Simulation summary

Sr$_{3}$CaCu$_{4}$O$_{8}$ (Pmmm, No. 47), (111) slab, terminated by half a layer of SrO, with CuO, SrO, CuO and CaO beneath; r²SCAN; moment within spheres of topmost atoms (Cu): 0.09 μB
Ga2Te3 (Cc), Ga on Te's site, site 4a at 0.13 0.42 0.36, in the growth that favours it most; r2SCAN+rVV10 with HSE06 band edges (remark: further charges may be stable); formation energy with Fermi level in mid gap: 2.18 eV
LaScRh$_{2}$Ga$_{2}$ (P$\bar{3}$m1, No. 164), (10$\bar{1}$0) slab, terminated by half a layer of LaSc, with RhGa beneath; r²SCAN; tensile surface stress averaged over directions: 1.2 N/m
Ca$_{2}$Cu (Pnma, No. 62), (101) slab, Ca-terminated, with Ca and Ca beneath; r2SCAN+rVV10; tensile surface stress averaged over directions: 0.3 N/m
alpha-lithium orthoborate, Li interstitial (Li$_{\mathrm{i}}$), in the growth that favours it most; r2SCAN with HSE06 band edges; formation energy with Fermi level at valence band top (charge +1): -3.51 eV
BaMg$_{2}$P$_{2}$ (P$\bar{3}$m1, No. 164), C on the P site (C$_{\mathrm{P}}$); r2SCAN+rVV10 with HSE06 band edges; emission width at 300 K (electron capture at charge 0): 0.34 eV
potassium tritelluride (Pnma, No. 62), O on the Te site (O$_{\mathrm{Te}}$), site 4c at 0.24 0.25 0.79; r2SCAN+rVV10 with HSE06 band edges (remark: further charges may be stable); unpaired electrons (charge +1): 1; unpaired electrons (charge 0): 0.00; unpaired electrons (charge -2): 0.00
barium calcium carbonate (P2$_{1}$/m, No. 11), (100) slab, O-terminated, with 2 O beneath, from the bulk band edges; HSE; ionization energy: 7.03 eV
CaFe3O5 (Cmcm); r2SCAN+U; nearest neighbours (Fe–O): 1.91 Å; nearest neighbours (Ca–O): 2.30 Å
CuAlCr$_{4}$Te$_{8}$ (F$\bar{4}$3m, No. 216), neutral Cu vacancy (V$_{\mathrm{Cu}}$), Cu-rich; r2SCAN+rVV10; formation energy: 0.22 eV
BaDy$_{2}$PdO$_{5}$ (P4/mbm, No. 127), (001) slab, terminated by half a layer of O, with Dy$_{2}$O beneath and, on the other side, terminated by half a layer of O, with BaPd beneath; r²SCAN; mean surface energy: 1.61 J/m²; empty surface states below conduction bottom: 1.31 eV; mean tensile surface stress averaged over directions: -0.7 N/m
Ba$_{3}$In$_{2}$O$_{5}$F$_{2}$ (I4/mmm, No. 139), (100) slab, Ba$_{3}$In$_{2}$O$_{5}$F$_{2}$-terminated, with Ba$_{3}$In$_{2}$O$_{5}$F$_{2}$ beneath; r²SCAN; outer atoms move out from slab middle (F): -0.57 Å; outer atoms move out from slab middle (In): -0.05 Å
pentalithium aluminate (Pbca, No. 61), Fe on the Li site (Fe$_{\mathrm{Li}}$), site 8c at 0.17 0.62 0.61, in the growth that favours it most; r2SCAN with HSE06 band edges; formation energy with Fermi level in mid gap: 1.30 eV
PuWC2 (Pnma), (001) surface, ending in C over W; r²SCAN; work function: 4.34 eV
HoTi2Ga4 (I4/mmm), (101) surface, ending in 2 Ga over Ti; r²SCAN; outer atoms move out from slab middle (Ga): -0.10 Å
Cd$_{3}$BeTe$_{4}$ (I$\bar{4}$2m, No. 121), (110) slab, Te-terminated, with 2 Cd beneath, from the bulk band edges; HSE; ionization energy: 5.67 eV
C$_{4}$H$_{6}$N$_{2}$O$_{7}$SSr (P$\bar{1}$, No. 2); HSE; calculated layer band gap: 4.43 eV
zircon-type lutetium orthovanadate, vanadium vacancy (Vac$_{\mathrm{V}}$); r2SCAN with HSE06 band edges (remark: further charges may be stable); zero phonon line (electron capture at charge +2): 2.72 eV; relaxation energy (electron capture at charge +2): 1.47 eV; emission peak if radiative (electron capture at charge +2): 1.25 eV; emission width at 300 K (electron capture at charge +2): 0.79 eV
L21 Ni$_{2}$HfAl, diffusion of interstitial Ni, path: the easiest that leads in all three directions; r2SCAN on a learned potential's paths; migration barrier in all three directions: 0.12 eV
Ti$_{3}$Si (P4$_{2}$/n, No. 86), neutral Si vacancy (V$_{\mathrm{Si}}$), Si-rich; r²SCAN; unrelaxed formation energy: 3.92 eV; change of net moment: 1.2 μB
silicon diselenide (I$\bar{4}$2d, No. 122), Br on the Se site (Br$_{\mathrm{Se}}$); r2SCAN+rVV10 with HSE06 band edges; zero phonon line (hole capture at charge 0): 1.95 eV; relaxation energy (hole capture at charge 0): 0.90 eV; mean phonon energy (hole capture at charge 0): 20 meV; lower bound on the Huang Rhys factor (hole capture at charge 0): 45.8; classical barrier to nonradiative capture (hole capture at charge 0): 0.31 eV; emission peak if radiative (hole capture at charge 0): 1.05 eV
C22H20CuN4O6 (P-1), (110) surface, ending in H (out of C2H) over 2 H (out of C2H3), C (out of CH2), H (out of OH2), OH (out of OH2), C, C, H, O, 2 H (out of CH2), C2H (out of C2H3), C2H, 2 C (out of C2H) and CN, from the bulk band edges; r2SCAN+rVV10; electron affinity: 3.48 eV
Ba2AgSi3 (Fddd), Sb on Si's site, site 16f at 0.12 0.47 0.12, in the growth that favours it most; r2SCAN with HSE06 band edges; formation energy with Fermi level at valence band top (charge +1): 0.62 eV; formation energy with Fermi level at valence band top (charge 0): 0.77 eV
MgBeSn$_{2}$P$_{4}$ (I$\bar{4}$, No. 82), (101) slab, terminated by half a layer of Mg, with P beneath, from the bulk band edges; HSE; electron affinity: 3.28 eV
orthorhombic YFeO3 (Pnma), (001) surface, ending in 2 O over O; r2SCAN+U; surface energy: 1.49 J/m²
barium manganate(V) (R$\bar{3}$m, No. 166), (0001) slab, Ba-terminated, with 3 O beneath; r2SCAN+U; surface energy: 0.50 J/m²
Mg$_{3}$ZnO$_{4}$ (Pm$\bar{3}$m, No. 221), F on the O site (F$_{\mathrm{O}}$), site 3d at 0.5 0 0; r2SCAN with HSE06 band edges; transition level above valence band (+1/0): 4.17 eV; transition level below conduction band (+1/0): 0.03 eV
Zn$_{3}$BeS$_{4}$ (I$\bar{4}$2m, No. 121), Ni on the Zn site (Ni$_{\mathrm{Zn}}$), site 2a at 0 0 0; HSE; transition level above valence band (0/-1): 2.28 eV; transition level below conduction band (0/-1): 1.72 eV
Cu$_{2}$ZrF$_{8}$ (I222, No. 23); r²SCAN; nearest neighbours (Cu–F): 1.89 Å; nearest neighbours (Zr–F): 2.12 Å
LaPt2Si2 (P4/nmm), (101) surface, ending in 2 La over PtSi and, on the other side, ending in PtSi over PtSi and PtSi; r²SCAN; mean surface energy: 1.45 J/m²; mean tensile surface stress averaged over directions: 1.3 N/m
β-silicon nitride, Si–Si defect pair (Si$_{\mathrm{N}}$–Si$_{\mathrm{N}}$); HSE; transition level above valence band (+2/0): 1.20 eV; transition level below conduction band (+2/0): 4.58 eV; transition level above valence band (0/-2): 4.97 eV; transition level below conduction band (0/-2): 0.81 eV
YV$_{x}$Fe$_{1-x}$O$_{3}$ (x = 0.25) (Pnma, No. 62), randomly substituted solid solution; r2SCAN+U; volume: 11.3 Å³ per atom